DFT results

- MoW3S8, sheet: LDA (remark: doubtful: the cell and its end members may not have kept one structure) ΔE<sub>mix</sub> vs. isostructural 2D MoS<sub>2</sub> and 2D WS<sub>2</sub> -1.447 meV/atom
- MoWS<sub>4</sub>, sheet: PET-OMat-S+D3(BJ) (machine-learned potential) (remark: doubtful: the cell and its end members may not have kept one structure) ΔE<sub>mix</sub> vs. isostructural 2D MoS<sub>2</sub> and 2D WS<sub>2</sub> -0.813 meV/atom